Simulation summary

Q: What does DFT-PBEsol give for Sn₄AgPd₂ in R-3m, rhombohedral (remark: doubtful)?
A: The density of states within about 0.2 eV of the Fermi energy is 0.365 states/eV per atom.

Q: What does DFT (LDA) give for a (10-10) slab of Al₃NiPt₂Hf₃ in P-62m, hexagonal (18.3 Å thick film)?
A: The theoretical band-gap energy is 0.0 eV.

Q: What does r2SCAN+rVV10 give for the neutral hafnium vacancy (Vac_Hf) (site 3 of 3) in VZr₂Hf₃N₆ in P4mm, tetragonal (48-atom host supercell) (remark: not the ground state; doubtful)?
A: The total magnetization of the cell is 8.732 μB.

Q: What does DFT-PBEsol give for Cu₃Co₄ in R-3m, rhombohedral?
A: The bulk modulus is 203 GPa.

Q: What does HISS give for RhCoNb₆ in Pm-3, cubic?
A: The density of states within about 0.4 eV of the Fermi energy is 0.502 states/eV per atom.

Experiment gives undoped HgSe (F-43m) a band gap of 0.0 eV (zero-gap material).
Task: estimate the DD-r2SCANH+SOC result for a tin dopant on a selenium site (Sn_Se) in cinnabar-type mercury selenide (1 in every 12 substituted).
Answer: theoretical widest band gap in the vicinity of the Fermi level 0.652 eV and theoretical E_LUMO − E_HOMO 0.652 eV

Task: estimate the DFT-r2SCAN result for a neutral copper antisite on the platinum site (Cu_Pt) in Cu₅Pt₂Ge in Pbam, orthorhombic (supercell size: 32 atoms, reference: pure elements).
Answer: E_form 0.9 eV

Task: estimate the DFT (LDA) result for the neutral vanadium vacancy (Vac_V) (site 2 of 5) in Al₃MnV₁₂ in Pmmm, orthorhombic (32-atom host supercell).
Answer: density of states within about 0.4 eV of the Fermi energy 1.114 states/eV per atom

Task: estimate the PET-OMat-S (machine-learned potential) result for the neutral nickel vacancy (V_Ni) in Al₃NiHf₂ in R-3m, rhombohedral (supercell size: 24 atoms, reference: pure elements).
Answer: E_form 2.4 eV

Task: estimate the BEEF-vdW result for P substituting for C (site 1 of 2) in GeSi11C2 in R3m (1 in 6) (remark: doubtful: it includes the strain energy of another functional's geometry).
Answer: ΔE_sub -1.9 eV

Q: What does r2SCAN0 give for BiK₄Sb₃S₄Se₄ in Cm, monoclinic?
A: The theoretical band-gap energy is 2.2 eV.

Task: estimate the DFT-HSE06 result for a scandium dopant on a barium site (Sc_Ba) in RuLaBa₂O₆ in R-3, rhombohedral (1 in every 6 substituted) (remark: not the ground state; doubtful).
Answer: theoretical widest band gap in the vicinity of the Fermi level 0.907 eV